{"compound": "AuCu2AsSeS3", "space_group": "Cm", "method": "PET-OMat-S (machine-learned potential)", "formation enthalpy [eV/atom]": -0.1}
{"compound": "rhombohedral Ga5P3As2", "space_group": "R3m", "method": "PET-MAD-S 1.6 (machine-learned potential)", "volume [Å3/atom]": 21}